Computed values

PET-OMat-S (machine-learned potential) predicts that RuB in P6₃/mmc has a wavenumber of the lowest-lying optical phonon at the Brillouin zone centre (negative if imaginary) of 155.5 1/cm. r2SCAN predicts that orthorhombic YInO₃ (ε_biax = +1.6% in the (010) plane, all other strains zero) has a strain energy of 8.446 meV atom⁻¹ and an avg. in-plane stress (+ = tension) of 6.275 GPa. r2SCAN predicts that AuAg₄In in P3m1 has a heat of formation of 0.02 eV per atom. rev-vdW-DF2 predicts that V₆Pd₂CuAu in Amm2 has a calculated band gap of 0.00 eV. PBEsol predicts that Zn₄SSe₃ in P-43m (4 GPa) (remark: without LO-TO splitting) has a highest optical phonon frequency at Γ of 316 1/cm. LDA predicts that InSeI in C2/m (remark: doubtful: it relaxed to a cell whose proportions differ from the given one's by over 8%) has a wavenumber of the lowest-lying optical phonon at the Brillouin zone centre (negative if imaginary) of 24.13 1/cm. N12 gives Li₂BaSrAs₂ in P-3m1 (remark: doubtful) a mean electronic dielectric constant ε∞ of 11.04 and an isotropically averaged refractive index n(λ → ∞) of 3.322. r2SCAN+D3(BJ) predicts that ZnHfF₆ in R-3 has a wavenumber of the lowest-lying optical phonon at the Brillouin zone centre (negative if imaginary) of 112.0 1/cm, a mean electronic dielectric constant ε∞ of 2.260, an isotropically averaged refractive index n(λ → ∞) of 1.504 and a birefringence (ne − no) of 0.013. PBEsol+SOC predicts that NaSnP in P3m1 has a calculated smallest valence-to-conduction band gap at the same k-point of 1.126 eV. r2SCAN gives Rb2AgCuTe2 in P-6m2 (on the lattice of K2AgCuTe2) a calculated band gap of 0.95 eV. HSE06+D3(BJ) predicts that CO2 in R-3c (at 2 GPa) has a calculated band gap of 8.63 eV. SOGGA predicts that WFe₂Ni in P4/mmm (2.5 GPa) has a density of states N(E) averaged over approximately EF ± 0.2 eV of 0.909 states/eV per atom, an average band velocity magnitude at EF of 2.465 10⁵ m/s, a spin polarization around the Fermi energy of -24.84 % and a highest spin magnetic moment among all atomic sites of 0.946 Bohr magnetons. r2SCAN gives Ti2BP in P63/mmc a heat of formation of -0.93 eV per atom. MACE-MPA-0 (machine-learned potential) gives Ag₄Ge₂TeS₅ in Cm a V/N of 24.6 Å3/atom. MACE-MPA-0 (machine-learned potential) predicts that Mn₆SSe₂Te₃ in Pm (remark: not the ground state) has a compression modulus of 40 GPa. PET-OMat-S+D3(BJ) (machine-learned potential) gives Mg₂CdZnTe₄ in P-4m2 a wavenumber of the lowest-lying optical phonon at the Brillouin zone centre (negative if imaginary) of 29.30 1/cm, a mean κ_lat (T = 300 K) of 4.006 W/m·K, a basal-plane (⊥ c) lattice thermal conductivity at T = 300 K of 4.391 W/m·K, a lattice contribution to the c-axis thermal conductivity at 300 K of 3.238 W/m·K and an average lattice thermal conductivity of the isotopically pure crystal at 300 K of 4.091 W/m·K.